Simulation summary

Q: What does HSE06-D3(BJ)//r2SCAN+rVV10 give for the reaction O-[C4H12NSi]* + Ru(EtCp)(dmpd) → O-Ru(EtCp)* + [C4H12NSi]dmpd (Ru(EtCp)(dmpd) = (2,4-dimethylpentadienyl)(ethylcyclopentadienyl)ruthenium) at a full inhibitor layer of bis(dimethylamino)dimethylsilane (bound by SiMe2(NMe2)2 + H* → SiC4H12N* + C2H7N; 0.7 per nm²) on methylated amorphous SiO2 with 2.8 Si-CH3/nm² and 1.4 OH/nm² (model of SiOCH) (1.45 nm² supercell) (remark: not checked against measurements; a higher saddle may lie on the way; one patch of a glass that a learned potential made; the slab may have a lower form)?
A: The saddle-point energy relative to the isolated reactants is 2.66 eV and the Ea from the adsorbed state is 3.49 eV.